Computed values

[r2SCAN] tetragonal Ti2Pd2GaSb (I-42d): electron mass (in the ab plane) = 1.1 m_e, electron mass (along c) = 1.3 m_e